First-principles data

Compound, Symmetry, Case, Method, Remark, Formation energy [eV]
K4Ta3NbO12, Im-3m, "neutral O vacancy defect (next to 1 Nb and 1 Ta), 40-atom simulation cell, with respect to the elemental phases", vdW-DF-C09, doubtful: it includes the strain energy of another functional's geometry, 6.22
CdZn3Te4, P-4m2, "neutral Cd vacancy defect, 32-atom simulation cell, with respect to the elemental phases", r²SCAN, -, 2.58
SrMg2Zn9, C2/m, "neutral Zn vacancy defect (site 1 of 3), 36-atom simulation cell, with respect to the elemental phases", vdW-DF2, doubtful: it includes the strain energy of another functional's geometry, -0.04
PtSe, P42/m, "neutral Pt vacancy (site 2 of 3), 32-atom cell, Pt-rich", HSE, doubtful: it includes the strain energy of another functional's geometry, 2.67